Computed values

At the r²SCAN level, Fe2PtCu in No. 65 shows a lightness in the CIE L*a*b* color space of 81, a CIELAB a* (+ red, − green) of -1, a colour coordinate b* of 5 and a C* (CIELAB color) of 5.